C16H24N2NiO10S2 (space group P-1, no. 2) by r2SCAN+rVV10 => Ni–O nearest-neighbor distance 2.03 Å
MgVO2 (space group R-3m, no. 166) by r2SCAN+U => m* of holes parallel to the (001) plane 3.7 m0, hole effective mass along the c axis 17 m0
LiRuIn2 (space group Fm-3m, no. 225) by r²SCAN => average Bader charge of Li 0.85 e, average Bader charge of Ru -1.06 e, average Bader charge of In 0.11 e
LaW2Si2C (space group P4/mmm, no. 123) by r²SCAN => mean atomic volume 16.4 Å^3/atom
K3LuV2O8 (space group P-3m1, no. 164) by r²SCAN => average Bader charge of K 0.87 e, average Bader charge of Lu 2.25 e, average Bader charge of V 2.24 e, average Bader charge of O -1.17 e
Y3In11 (space group Immm, no. 71) by r²SCAN => reflectivity (450 nm) 69 %, reflectivity (550 nm) 68 %, reflectivity (633 nm) 68 %, reflectivity (650 nm) 69 %
PaI3Br (space group C2/m, no. 12) by r2SCAN+rVV10 => electron effective mass along the b axis 4.1 m0, electron effective mass perpendicular to the ab plane 47 m0
Sc8TiGa2 (space group C2/m, no. 12) by r²SCAN => formation energy -0.21 eV per atom
Fr2Hg3Te2 (space group C2/m) by r2SCAN+rVV10 => minimum Hg–Hg interatomic distance 2.74 Å, Hg–Te nearest-neighbor distance 2.89 Å, Fr–Hg nearest-neighbor distance 3.77 Å
Hf4Ru5Sn (space group P4/mmm) by r²SCAN => unscreened free-electron (Drude) plasma energy 2.82 eV, minimum unscreened plasma energy over polarizations 0.79 eV, lowest volume plasmon energy Ep 15.81 eV, solar absorptance of an opaque sample 49 %, visible light transmission (VLT) through a 10 nm film 23 %, hyperbolic spectral bandwidth Δ(ħω) 0.04 eV
Li2MgPuS4 (space group P2/m) by r2SCAN shifted to the HSE06 gap => principal index of refraction at λ = 589 nm with vibration direction 44° from c 2.56, RI at 589 nm (along b) 2.79, index of refraction at 25° to the a-axis for a wavelength of 589 nm 2.99
Y3In2Al (space group Cmmm, no. 65) by r²SCAN => occupation n_4d per Y atom 2.2, DOS-weighted average of E − EF over occupied Y 4d states -2.09 eV, occupation n_5s per In atom 1.2, DOS-weighted average of E − EF over occupied In 5s states -6.03 eV, occupation n_5p per In atom 2.2, DOS-weighted average of E − EF over occupied In 5p states -2.37 eV
LaMgH5 (space group Cmcm, no. 63) by r²SCAN => occupation n_5d per La atom 2.0, occupied La 5d band centre relative to the VBM -2.80 eV, occupation n_4f per La atom 0.2, occupied La 4f band centre relative to the VBM -1.24 eV, occupation n_1s per H atom 1.3, occupied H 1s band centre relative to the VBM -2.69 eV
FrI2F (space group P4/mmm) by r2SCAN+rVV10 => I–F nearest-neighbor distance 2.60 Å, Fr–F nearest-neighbor distance 3.12 Å
ordered Hf0.75Zr0.25Zn (space group P4/mmm, no. 123) by r²SCAN => elastic modulus c11 161 GPa, elastic modulus c12 104 GPa, elastic modulus c13 105 GPa, elastic modulus c33 161 GPa, elastic modulus c44 86.5 GPa, elastic modulus c66 86.6 GPa
Hf2TiNi4As4 (space group Pm) by r²SCAN => mean atomic volume 15.4 Å^3/atom